Calculated properties

* NiMn2GaO6 (P1), (10-14) surface: DFT (r2SCAN) surface energy 1.32 J/m²